beta-boron oxide (space group Cmc21)
functional: LDA
remark: doubtful: it includes the strain energy of another functional's geometry
energy relative to the P3121 structure: -66.34 meV/atom